DFT results

Formula; System; Theory; Remark; Shortest Co–Co bond length [Å]; d_max(Co–Co) [Å]; Surface–adsorbate Co–Si bond length [Å]; Surface–adsorbate Co–Cl bond length [Å]
uncovered (0001) face of cobalt; "surface Co atom (bonded to 9 Co, and to Si and Cl of the adsorbate; 0.1 Å above the adsorbate-free surface's top heavy atom) beside reacted SiHCl3 (split into Cl2Si (on Co), H (on Co) and Cl (on Co)), adsorbed at an areal density of 1.19/nm²"; r2SCAN+rVV10; other products may be lower; 2.41; 2.53; 2.52; 2.54